Calculated properties

clean Ru(0001) surface, band of the C-O stretch of CO bonded to W (the higher in wavenumber of 2 such; one mode per cell) at the reacting site before the step W(CO)5* → W(CO)4* + CO* (earlier: W(CO)6 dissociates at its bond to CO), in-plane cell area of 1.0 nm² | PBEsol | mean length of the stretching bonds: 1.152 Å
CH$_{3}$C(O)$_{2}$CHC(O)O* + O* → CH$_{3}$C(O)$_{2}$CC(O)O* + OH* on Rh(100) | optB88-vdW//rev-vdW-DF2 (remark: the same calculation in rev-vdW-DF2 missed its lab check) | activation barrier from the separately adsorbed reactants: 1.74 eV
fluorine-passivated α-Al$_{2}$O$_{3}$(0001) with 15.3 fluorine atoms per nm², ligand transfer F* + AlH(CH3)2 → H* + AlF(CH3)2, which hands H to a top Al atom (originally bonded to 3 O and 3 F), surface area of 1.37 nm² per cell | transition-state theory on r²SCAN+rVV10 (remark: this method missed its lab check on barriers; a lower path may exist) | log10 of the rate of crossing the barrier in s⁻¹ (from the gas at 1 Torr, per free site, 150 °C): -15.5 | log10 of the rate of crossing the barrier in s⁻¹ (from the gas at 1 Torr, per free site, 250 °C): -12.4 | log10 of the rate of crossing the barrier in s⁻¹ (from the gas at 1 Torr, per free site, 350 °C): -10.3 | log10 of the rate constant of crossing the barrier in s⁻¹ (from the adsorbed state, 150 °C): -7.6 | log10 of the rate constant of crossing the barrier in s⁻¹ (from the adsorbed state, 250 °C): -3.8 | log10 of the rate constant of crossing the barrier in s⁻¹ (from the adsorbed state, 350 °C): -1.2
amorphous In-Ga-Zn oxide (In:Ga:Zn = 4:1:1), O atom (bonded to 3 In and 1 Zn; 2.59 Å from the defect) at interstitial H (charge -1; as H on metal; nearest metals In at 1.9 Å, In at 2.0 Å, In at 2.7 Å, In at 2.9 Å and In at 3.5 Å) | LAK on r²SCAN geometries (remark: such values missed their lab check; a learned potential made the glass; usually not the lowest form at this charge) | quadrupole coupling C_Q of ¹⁷O: -1.61 MHz
alpha-quartz SiO2 (P3221), Mg on Si's site next to interstitial Li, net spin 1 μB at charge 0 and 0 μB at charge -1 | HISS + one-dimensional multiphonon theory with HSE06 coupling (remark: the carrier changes its orbital on the way; from an extrapolated curve; other routes probably dominate; such values missed their lab check badly, and real capture can be far faster) | direct multiphonon capture cross-section at 300 K (hole capture at charge -1): 2.8e-15 cm²
additional manganese atom in the amorphous Si$_{3}$N$_{4}$ matrix, midgap Fermi level | PBEsol on r²SCAN geometries (remark: not checked against measurements; a learned potential made the glass; no lower charge was tried; the guest binds to a flaw of the glass in some cells; this method may prefer other sites) | most stable charge state: 0.00 e
α-AlF3 (R-3c), interstitial K | r2SCAN (remark: a lower state may be missing) | unpaired electrons (charge +1): 0.0 | unpaired electrons (charge 0): 1
hydroxylated hexagonal La$_{2}$O$_{3}$(0001) (10.0 OH nm⁻²), reaction O-H* + WF6 → O-WF5* + HF (first ligand exchange), A = 1.20 nm² per surface cell | r²SCAN+rVV10 (remark: not checked against measurements; a more strongly bound state lies off this path; other bonds change too) | adsorption energy before reaction (negative if bound): -3.26 eV
interstitial H atom close to the interface of HfO$_{2}$/SiO$_{2}$ with Si$_{0.75}$Ge$_{0.25}$(001) pseudomorphically strained to Si, 0.6 Å into the amorphous SiO2 from interface 4, the lower (001) face of Si0.75Ge0.25 against SiO2, bonded to 2 Si at charge +1, bonded to 1 Si at charge -1 | HSE06 (remark: one site in one model; this method missed its lab check) | transition level above valence band of Si0.75Ge0.25 (0/-1): 0.58 eV | transition level below conduction band of Si0.75Ge0.25 (0/-1): 0.33 eV | transition level below conduction band of amorphous HfO2 (0/-1): 1.47 eV
B1 MgO with 1 substitutional Zn on the Mg sublattice per 16-formula-unit supercell, Im3̄m at zero stress, pc axes ordered a ≤ b ≤ c | PBEsol (remark: not checked against measurements) | lattice constant a: 4.214 Å | lattice constant b: 4.214 Å | lattice constant c: 4.214 Å | volume per formula unit: 18.71 Å³
cubic InP (F$\bar{4}$3m), recoiling In atom, PKA bonded to 4 P, 144-atom supercell, 0 K, recoil along [0.34 0.92 -1], 49° from the direction to a bonded neighbor, impact parameter 1.0 Å relative to the In atom 4.0 Å ahead | r²SCAN molecular dynamics (remark: not checked against measurements) | energy stored in the relaxed damage (after a recoil of 14.3 eV): 5.48 eV
reaction Al(iPr-amd)(CH3)2* → Al(iPr-amd)(CH3)* + CH3* on Al-terminated NiAl(100), iPr-amd: N,N'-diisopropylacetamidinate | harmonic transition-state theory on RPBE//rev-vdW-DF2 | log10 of the backward rate constant in s⁻¹ (300 °C, per site at unit coverages): -0.6 | log10 of the reaction probability per collision from the gas (300 °C): -15.3
O vacancy near the interface of SiO$_{2}$ on the ±c polar faces of 4H-SiC, 3.1 Å into the amorphous SiO2 from interface 1, the Si face, (0001), of 4H-SiC against SiO2, total charge 0, reaction: Si-Si + HF → Si-F + H-Si | RPBE + transition-state theory with a kT/h prefactor (remark: one path at one site in one model; not checked against measurements) | log10 of the zero-point-corrected forward rate per second (at 125 °C): 7.3 | log10 of the zero-point-corrected forward rate per second (at 400 °C): 9.8 | log10 of the zero-point-corrected reverse rate per second (at 125 °C): -15.1 | log10 of the zero-point-corrected reverse rate per second (at 400 °C): -3.4
a-InGaO (In:Ga = 3:1), O atom (neighbours Ga at 1.92 Å (which has 4 O), Ga at 2.00 Å (5 O), In at 2.32 Å (6 O), In at 2.34 Å (6 O); 2.5 Å from the defect) at an O vacancy (charge +2; the missing O was bonded to 3 In and 1 Ga; nearest metals In at 2.0 Å, In at 2.0 Å, Ga at 2.2 Å, In at 2.6 Å and Ga at 3.7 Å) | r²SCAN with a full core hole (remark: such values missed their lab check; a learned potential made the glass) | shift of the onset of the O K-edge absorption (relative to the same atom without the defect): 0.02 eV | shift of the centroid of the O K-edge absorption (relative to the same atom without the defect): 0.06 eV
gaseous SiH3(OAc), name: (acetato)silane | binary-encounter-Bethe (BEB) theory on Hartree-Fock orbitals with an ωB97M-V threshold (remark: this method missed its lab check) | peak total electron-impact ionization cross section: 10.5 Å²
H-covered AlN(0001)-2×2 with N adatoms, reaction Ga(C2H5)3(g) + H* → Ga(C2H5)2* + C2H6(g) (exchange with a surface group; the molecule's C atom bonds to the surface group's H atom, and the rest of the molecule stays on the surface) at a surface N adatom, 1.00 nm² cell | r²SCAN+rVV10 (remark: not checked against measurements) | adsorption energy before reaction (negative if bound): -1.21 eV | reaction energy (from the separated reactants to the separated products): -1.24 eV | reaction energy (from the separated reactants to the adsorbed products, before desorption): -1.62 eV | desorption energy of the gaseous product: 0.38 eV
amorphous indium gallium zinc oxide with an atomic ratio of In:Ga:Zn = 1:1:2, O atom (bonded to 2 Ga and 1 Zn; 2.60 Å from the defect) at interstitial H (charge +1; as a hydroxyl; nearest metals Ga at 2.5 Å, In at 2.6 Å, In at 2.7 Å, Ga at 2.9 Å and Zn at 3.0 Å) | r2SCAN (remark: such values missed their lab check; a learned potential made the glass) | quadrupole coupling C_Q of ¹⁷O: 4.98 MHz | field-gradient asymmetry η: 0.85
a-InZnO (In:Zn = 2:1), O atom (bonded to 2 In and 2 Zn; 3.16 Å from the defect) at interstitial H (charge -1; as H on metal; nearest metals Zn at 1.7 Å, In at 1.9 Å, Zn at 2.8 Å, Zn at 3.0 Å and Zn at 3.4 Å) | r2SCAN (remark: not checked against measurements; a learned potential made the glass; usually not the lowest form at this charge; includes a lasting rearrangement of the glass; without the cell's charged background, about 0.2 eV higher per unit of positive charge; with the core hole its sign may differ) | initial-state O 1s binding-energy shift (relative to its element's mean in the defect-free film): 0.03 eV | initial-state O 1s binding-energy shift (relative to the same atom without the defect): 0.00 eV
bare Co(0001) surface, ordered monolayer of the alcohol C12H26O (R-OH → RO* + ½ H2, R = dodecyl), packing density 3.81 molecules/nm², 1 per supercell | r²SCAN+rVV10 on rev-vdW-DF2 geometries (remark: not checked against measurements; uncertain by about 0.2 μB) | change in the ferromagnetic slab's spin moment on coating: 0.4 μB per molecule
a-InGaO (In:Ga = 1:1), O atom (bonded to 1 In and 2 Ga; 3.89 Å from the defect) at interstitial H (charge -1; as H on metal; nearest metals In at 1.7 Å, Ga at 2.7 Å, In at 2.8 Å, Ga at 2.8 Å and Ga at 3.4 Å) | r2SCAN (remark: not checked against measurements; a learned potential made the glass; usually not the lowest form at this charge; without the cell's charged background, about 0.2 eV higher per unit of positive charge; with the core hole its sign may differ) | initial-state O 1s binding-energy shift (relative to its element's mean in the defect-free film): 0.56 eV | initial-state O 1s binding-energy shift (relative to the same atom without the defect): 0.12 eV
gas-phase proton-transfer reaction Pt(CH$_{2}$CHCH$_{2}$)$_{2}$ + HI → Pt(CH$_{2}$CHCH$_{2}$)I + CH$_{3}$CHCH$_{2}$ | CCSD(T)//ωB97X-D3(BJ) (remark: the same calculation in ωB97M-V missed its lab check on activation energies; its basis overbinds saddles with such heavy atoms, so the barrier is probably too low) | transition-state enthalpy at 298 K (relative to the separated reactants, singlet path, step 1 of 2): 18.9 kJ/mol
Ca/Si co-substituted wurtzite AlN with cation-site fractions of 16.7% Ca and 16.7% Si, (0001) film, biaxial strain ε = +2%, one Al$_{32}$Ca$_{8}$Si$_{8}$N$_{48}$ quasirandom cell, lowest-lying unconstrained +P to −P path found, 48 f.u. | r2SCAN (remark: not checked against measurements) | switching barrier: 65.7 meV per formula unit
a-GaZnO (Ga:Zn = 1:1), O atom (neighbours Ga at 1.79 Å (which has 4 O), Zn at 1.92 Å (4 O), Zn at 1.97 Å (4 O); 2.52 Å from the defect) at an O vacancy holding one H (charge -1; as H on metal; the missing O was bonded to 2 Ga and 1 Zn; nearest metals Ga at 1.2 Å, Ga at 1.8 Å, Zn at 2.1 Å, Ga at 3.4 Å and Ga at 3.7 Å) | HSE06 ΔSCF on r²SCAN geometries (remark: not checked against measurements; a learned potential made the glass; metals trap two of the electrons; without the cell's charged background, about 0.2 eV higher per unit of positive charge) | core-level O 1s binding-energy shift (relative to its element's mean in the defect-free film): -0.24 eV
hexagonal TaSi$_{2}$ (P6$_{2}$22), in the C40 form | PBEsol | lattice constant a: 4.762 Å | lattice constant c: 6.559 Å [observed: a = 4.78, c = 6.564 Å (hexagonal)]